DFT results

copper [Fm-3m], C_i–Cl_Cu defect pair, separated by 3.93 Å, 1 host atom adjacent to both, 6 Cu around C, 108-site supercell
functional: r²SCAN
change in relaxation volume upon pair formation: 0.2 Å3
largest shift in position of any host atom: 0.17 Å
Bader charge on C: -0.93 e
nearest C–Cu separation: 1.89 Å
Bader charge on Cl: -0.61 e
nearest Cl–Cu separation: 2.48 Å